DFT results

[LAK + Boltzmann transport with a constant mean free path] hexagonal Nb-Ga compound Nb5Ga4 (space group P6_3/mcm, no. 193), relaxed using the r2SCAN functional (remark: the same calculation in r2SCAN missed its lab check; the mean Hall coefficient's sign depends on the scattering that is assumed): ordinary R_H (B ∥ a, B → 0, 295 K) = 7.25 ×10⁻¹⁰ m³/C, low-field ordinary R_H (295 K, H ∥ c) = -12.0 ×10⁻¹⁰ m³/C, direction-averaged ordinary low-field Hall coefficient R_H at 295 K (negative for electrons) = 0.835 ×10⁻¹⁰ m³/C
[r2SCAN+SOC + Boltzmann transport with a constant relaxation time] orthorhombic Lu-Sn compound LuSn2 (space group Cmcm, no. 63), relaxed using the r2SCAN functional, c the shortest axis and b the longest (remark: the same calculation in r2SCAN missed its lab check on Hall coefficients for a constant mean free path; the mean Hall coefficient's sign depends on the scattering that is assumed): ordinary R_H (B ∥ a, B → 0, 295 K) = -0.956 ×10⁻¹⁰ m³/C, 295 K ordinary Hall coeff. (low field, B along b, − for electrons, + for holes) = -0.935 ×10⁻¹⁰ m³/C, low-field ordinary R_H (295 K, H ∥ c) = -1.48 ×10⁻¹⁰ m³/C, direction-averaged ordinary low-field Hall coefficient R_H at 295 K (negative for electrons) = -1.12 ×10⁻¹⁰ m³/C
[r2SCAN+SOC + Boltzmann transport with a constant relaxation time] hexagonal Ca-In compound CaIn2 (space group P6_3/mmc, no. 194), relaxed using the r2SCAN functional (remark: the same calculation in r2SCAN missed its lab check on Hall coefficients for a constant mean free path; the mean Hall coefficient's sign depends on the scattering that is assumed; so anisotropic that a polycrystal's value can lie far from the mean): ordinary R_H (B ∥ a, B → 0, 295 K) = 41.6 ×10⁻¹⁰ m³/C, low-field ordinary R_H (295 K, H ∥ c) = 13.5 ×10⁻¹⁰ m³/C, direction-averaged ordinary low-field Hall coefficient R_H at 295 K (negative for electrons) = 32.2 ×10⁻¹⁰ m³/C
[LAK + Boltzmann transport with a constant mean free path] Pt3Sb (space group I4/mmm), r2SCAN structure (remark: the same calculation in r2SCAN missed its lab check; so anisotropic that a polycrystal's value can lie far from the mean): ordinary R_H (B ∥ a, B → 0, 295 K) = 21.0 ×10⁻¹⁰ m³/C, low-field ordinary R_H (295 K, H ∥ c) = 8.87 ×10⁻¹⁰ m³/C, direction-averaged ordinary low-field Hall coefficient R_H at 295 K (negative for electrons) = 17.0 ×10⁻¹⁰ m³/C